## C2H5O2⁻(aq), singlet, protonated at alcohol O; ligand, in any protonation state: ethylene glycol
ωB97M-V/SMD//B3LYP-D4 with no outer waters results
intrinsic atomic orbital charge on the most negative donor atom: -1.03 e
intrinsic atomic orbital charge on the most positive H: 0.371 e

## solute C2H3N3 in liquid H2O, singlet, protonated at ring N; ligand, in any protonation state: 1,2,3-triazole
ωB97M-V/SMD//B3LYP-D4 with no outer waters results
intrinsic atomic orbital charge on the most negative donor atom: -0.29 e
intrinsic atomic orbital charge on the most positive H: 0.379 e

## aqueous C6H10N3O2⁺, singlet, protonated at amine N and ring N ×2; ligand, in any protonation state: L-histidinate
ωB97M-V/SMD//B3LYP-D4 with no outer waters results
intrinsic atomic orbital charge on the most negative donor atom: -0.74 e
intrinsic atomic orbital charge on the most positive H: 0.392 e

## aqueous C10H18N2O8²⁺, singlet, protonated at amine N ×2 and carboxyl O ×4; ligand, in any protonation state: ethylenediaminetetraacetate
ωB97M-V/SMD//B3LYP-D4 with no outer waters results
intrinsic atomic orbital charge on the most negative donor atom: -0.57 e
intrinsic atomic orbital charge on the most positive H: 0.444 e

## HSO4⁻(aq), singlet, protonated at sulfuryl O; ligand, in any protonation state: sulfate
ωB97M-V/SMD//B3LYP-D4 with no outer waters results
intrinsic atomic orbital charge on the most negative donor atom: -1.05 e
intrinsic atomic orbital charge on the most positive H: 0.426 e

## aqueous I⁻, singlet
ωB97M-V/SMD//B3LYP-D4 with no outer waters results
intrinsic atomic orbital charge on the most negative donor atom: -1 e

## solute C6H5N3 in liquid H2O, singlet, protonated at ring N; ligand, in any protonation state: benzotriazole
ωB97M-V/SMD//B3LYP-D4 with no outer waters results
intrinsic atomic orbital charge on the most negative donor atom: -0.27 e
intrinsic atomic orbital charge on the most positive H: 0.377 e

## doubly charged C8H4O4 anion in the aqueous phase, singlet; ligand, in any protonation state: phthalate
ωB97M-V/SMD//B3LYP-D4 with no outer waters results
intrinsic atomic orbital charge on the most negative donor atom: -0.77 e